Simulation summary

crystal & case & method & remark & isotropic ³¹P hyperfine coupling a [MHz] & axial ³¹P hyperfine coupling b (A∥ = a + 2b) [MHz] \\
\hline
cubic GaP & Tc on Ga's site, charge -1, spin 1/2, about C3v symmetry, nucleus: P with 1 Tc at 2.33 Å and 3 Ga at 2.34 Å, 2.33 Å from the atom with the most spin & r²SCAN on HSE06 geometries & the isotropic part lacks core polarization & 47.6 & 16.3 \\